LAK on r²SCAN geometries run on InGaZnO4 with an amorphous structure, Ga atom (bonded to 5 O; 3.47 Å from the defect) at interstitial H (charge -1; as H on metal; nearest metals Zn at 1.6 Å, In at 1.9 Å, Zn at 2.5 Å, Ga at 3.5 Å and Ga at 3.5 Å) (remark: such values missed their lab check; a learned potential made the glass; usually not the lowest form at this charge) finished: C_Q(⁷¹Ga) = 19.3 MHz
r2SCAN run on amorphous Ga-Zn oxide (Ga:Zn = 1:1), Ga atom (bonded to 4 O; 3.75 Å from the defect) at interstitial H (charge -1; as H on metal; nearest metals Zn at 1.6 Å, Zn at 2.2 Å, Zn at 2.4 Å, Zn at 2.8 Å and Ga at 2.8 Å) (remark: such values missed their lab check; a learned potential made the glass; usually not the lowest form at this charge; includes a lasting rearrangement of the glass) finished: C_Q(⁷¹Ga) = -34.9 MHz, ηQ = 0.27
HSE06 on r²SCAN geometries run on a-InGaZnO (In:Ga:Zn = 1:3:2), Ga atom (bonded to 4 O at 1.85 to 1.92 Å), defect-free, quenched sample 8 (remark: such values missed their lab check; a learned potential made the glass) finished: C_Q(⁷¹Ga) = -17.2 MHz
r2SCAN run on amorphous oxide of Ga and Zn in the atomic ratio 2:1, Ga atom (bonded to 4 O; 3.34 Å from the defect) at an O vacancy with one H 2.6 Å away (charge -1; as H on metal; the missing O was bonded to 3 Ga; the metals nearest to the vacant site are Ga at 1.4 Å, Ga at 1.6 Å, Ga at 2.2 Å, Ga at 3.4 Å and Zn at 3.4 Å) (remark: such values missed their lab check; a learned potential made the glass; metals trap two of the electrons) finished: C_Q(⁷¹Ga) = -24.0 MHz, ηQ = 0.81
LAK on r²SCAN geometries run on amorphous In-Ga oxide (In:Ga = 1:5), Ga atom (with a share of the trapped electrons; neighbours O at 1.87 and 1.92 Å; H at 1.69 Å; nearest metal Ga at 2.47 Å; 1.69 Å from the defect) at an O vacancy with one H 2.8 Å away (charge -1; as H on metal; the missing O was bonded to 3 Ga; the metals nearest to the vacant site are Ga at 1.5 Å, Ga at 1.7 Å, Ga at 2.2 Å, Ga at 3.2 Å and Ga at 3.3 Å) (remark: such values missed their lab check; a learned potential made the glass; metals trap two of the electrons, and in HSE06 such forms are almost never as stable as charge +1) finished: C_Q(⁷¹Ga) = -22.1 MHz, ηQ = 0.72
HSE06 on r²SCAN geometries run on amorphous In-Ga oxide (In:Ga = 1:2), Ga atom (bonded to 5 O; 3.56 Å from the defect) at interstitial H (charge +1; as a hydroxyl; nearest metals Ga at 2.5 Å, In at 2.6 Å, Ga at 2.7 Å, Ga at 2.8 Å and In at 3.2 Å) (remark: such values missed their lab check; a learned potential made the glass) finished: C_Q(⁷¹Ga) = 15.1 MHz
HSE06 on r²SCAN geometries run on a-InGaZnO (In:Ga:Zn = 1:2:1), Ga atom (bonded to 4 O; 3.40 Å from the defect) (the lower in coupling of 2 such) at an O vacancy (charge +2; the missing O was bonded to 1 In, 1 Ga and 1 Zn; nearest metals Ga at 1.9 Å, Zn at 2.1 Å, In at 3.0 Å, In at 3.1 Å and In at 3.4 Å) (remark: such values missed their lab check; a learned potential made the glass; the structure isn't a minimum in HSE06; includes a lasting rearrangement of the glass) finished: C_Q(⁷¹Ga) = -10.2 MHz
HSE06 on r²SCAN geometries run on a-InGaZnO (In:Ga:Zn = 1:4:1), Ga atom (neighbours O at 1.83, 1.88 and 1.96 Å; H at 1.54 Å; nearest metal Ga at 2.81 Å; 1.54 Å from the defect) at interstitial H (charge -1; as H on metal; nearest metals Ga at 1.5 Å, Ga at 2.6 Å, Ga at 2.6 Å, In at 2.9 Å and Zn at 3.2 Å) (remark: such values missed their lab check; a learned potential made the glass; usually not the lowest form at this charge; includes a lasting rearrangement of the glass; the sign means little, as η is near 1) finished: C_Q(⁷¹Ga) = 32.0 MHz, ηQ = 0.91
LAK on r²SCAN geometries run on amorphous In-Ga oxide (In:Ga = 1:1), Ga atom (bonded to 4 O; 2.78 Å from the defect) at interstitial H (charge +1; as a hydroxyl; nearest metals In at 2.5 Å, In at 2.6 Å, In at 2.7 Å, Ga at 2.8 Å and Ga at 2.8 Å) (remark: such values missed their lab check; a learned potential made the glass; includes a lasting rearrangement of the glass) finished: C_Q(⁷¹Ga) = 17.5 MHz
HSE06 on r²SCAN geometries run on a-InGaZnO (In:Ga:Zn = 3:2:1), Ga atom (bonded to 4 O; 2.51 Å from the defect) at interstitial H (charge -1; as a hydroxyl; nearest metals Ga at 2.3 Å, Ga at 2.5 Å, In at 2.6 Å, In at 3.1 Å and In at 3.2 Å) (remark: such values missed their lab check; a learned potential made the glass; metals trap two of the electrons, and in HSE06 such forms are almost never as stable as charge +1; includes a lasting rearrangement of the glass) finished: C_Q(⁷¹Ga) = 19.4 MHz
r2SCAN run on amorphous In-Ga oxide (In:Ga = 2:1), Ga atom (bonded to 4 O; 3.17 Å from the defect) at interstitial H (charge -1; as H on metal; nearest metals Ga at 1.6 Å, In at 2.5 Å, In at 2.8 Å, In at 3.0 Å and Ga at 3.2 Å) (remark: such values missed their lab check; a learned potential made the glass; usually not the lowest form at this charge) finished: C_Q(⁷¹Ga) = 27.0 MHz, ηQ = 0.37
HSE06 on r²SCAN geometries run on amorphous Ga-Zn oxide (Ga:Zn = 5:1), Ga atom (bonded to 4 O at 1.83 to 1.87 Å), defect-free, quenched sample 6 (remark: such values missed their lab check; a learned potential made the glass) finished: C_Q(⁷¹Ga) = -12.4 MHz
HSE06 on r²SCAN geometries run on amorphous Ga2O3, Ga atom (bonded to 4 O; 2.50 Å from the defect) at interstitial H (charge +1; as a hydroxyl; nearest metals Ga at 2.4 Å, Ga at 2.4 Å, Ga at 2.5 Å, Ga at 2.5 Å and Ga at 2.6 Å) (remark: such values missed their lab check; a learned potential made the glass) finished: C_Q(⁷¹Ga) = -15.7 MHz
HSE06 on r²SCAN geometries run on amorphous oxide of Ga and Zn in the atomic ratio 1:5, Ga atom (bonded to 4 O; 3.22 Å from the defect) at an O vacancy (charge 0; the missing O was bonded to 4 Zn; nearest metals Zn at 1.6 Å, Zn at 1.7 Å, Zn at 1.9 Å, Zn at 2.4 Å and Zn at 3.1 Å) (remark: such values missed their lab check; a learned potential made the glass) finished: C_Q(⁷¹Ga) = 11.7 MHz
r2SCAN run on a-InGaZnO (In:Ga:Zn = 2:3:1), Ga atom (bonded to 4 O at 1.83 to 1.89 Å) (the lower in coupling of 2 such), defect-free, quenched sample 7 (remark: such values missed their lab check; a learned potential made the glass) finished: C_Q(⁷¹Ga) = 16.4 MHz, ηQ = 0.75
HSE06 on r²SCAN geometries run on amorphous In-Ga-Zn oxide (In:Ga:Zn = 1:3:6), Ga atom (bonded to 4 O; 3.74 Å from the defect) at an O vacancy holding one H (charge +1; as H on metal; the missing O was bonded to 2 Ga and 2 Zn; nearest metals Zn at 1.8 Å, Ga at 1.9 Å, Ga at 2.4 Å, Zn at 2.4 Å and Ga at 3.5 Å) (remark: such values missed their lab check; a learned potential made the glass) finished: C_Q(⁷¹Ga) = 17.9 MHz
r2SCAN run on amorphous oxide of Ga and Zn in the atomic ratio 1:2, Ga atom (bonded to 5 O; 3.75 Å from the defect) at an O vacancy (charge 0; the missing O was bonded to 4 Zn; nearest metals Zn at 1.4 Å, Zn at 1.4 Å, Zn at 1.7 Å, Zn at 3.1 Å and Zn at 3.4 Å) (remark: such values missed their lab check; a learned potential made the glass) finished: C_Q(⁷¹Ga) = 21.6 MHz, ηQ = 0.53
r2SCAN run on amorphous oxide of In and Ga in the atomic ratio 3:1, Ga atom (bonded to 4 O; 3.34 Å from the defect) at an O vacancy (charge +2; the missing O was bonded to 3 In and 1 Ga; nearest metals In at 2.1 Å, Ga at 2.4 Å, In at 2.5 Å, In at 2.7 Å and Ga at 3.3 Å) (remark: such values missed their lab check; a learned potential made the glass) finished: C_Q(⁷¹Ga) = 10.4 MHz, ηQ = 0.53
HSE06 on r²SCAN geometries run on amorphous In-Ga-Zn oxide (In:Ga:Zn = 1:1:2), Ga atom (bonded to 4 O; 3.67 Å from the defect) at interstitial H (charge -1; as H on metal; nearest metals Zn at 1.8 Å, Zn at 1.8 Å, Zn at 2.5 Å, Zn at 2.7 Å and In at 3.0 Å) (remark: such values missed their lab check; a learned potential made the glass; usually not the lowest form at this charge) finished: C_Q(⁷¹Ga) = 16.6 MHz